Compound & Case & Method & Remark & pre-reaction adsorption energy (negative = favorable) [eV] & Reaction energy from separated reactants to product [eV] & Reaction energy E_rxn of product formation at the best site located, referenced to infinitely separated reactants [eV] \\
\hline
α-cristobalite SiO₂(101) slab terminated by 4.9 single Si–OH groups per nm² of surface & etch step (*O)3SiF + HF(g) → (*O)2SiF2 + *OH (HF breaking the Si-O back bond; biaxially strained by +4%), 1.76 nm² slab model & HSE06-D3(BJ)//r2SCAN+rVV10 & not checked against measurements & -0.73 & -0.23 & -0.36 \\